| Crystal | Space group | Case | observed | Theory | Remark | VBM depth below vacuum [eV] |
|---|---|---|---|---|---|---|
| monoclinic SnGeO₄(010) | P2₁/c | 7.0 Å slab | - | DFT-PBEsol | - | 8.11 |
| cubic gallium(III) nitride(110) | - | 9.7 Å slab | GaN (P63mc): ionisation energy 7.5 eV (p-type; sum of electron affinity and band gap) | PBE0@PBE | - | 7.02 |
| beta-gallium(II) telluride | - | atomically thin sheet, 3L | GaTe (C2/m): ionisation energy 4.95 eV | DFT (LDA) | - | 4.85 |
| monoclinic BiSbTe₃ | P2₁/m | atomically thin sheet, thickness 1 layer | - | DFT (LDA) | - | 5.31 |
| magnesium fluoride (MgF₂) | - | (100) thin film, ~9 Å thick, outermost F replaced by Cl | - | HSE06@PBE | - | 8.22 |
| Bi3SbTe6 | Pm | sheet, 2 layers | - | PBE+D3 | doubtful | 4.24 |
| orthorhombic GaAl₂AsSb₂(010) | Imm2 | 6.4 Å slab | - | DFT-PBEsol | - | 4.87 |
| ScYN₂ | - | (112̄0) thin film, ~8 Å thick, outermost Sc replaced by Ga | - | DFT-PBE | - | 3.43 |